- In4AsTe3 (space group #221): DFT (r2SCAN) modulus of rigidity 25 GPa, E 65 GPa
- Fe5Ir3 (space group #65): DFT (r2SCAN) modulus of rigidity 115 GPa, E 296 GPa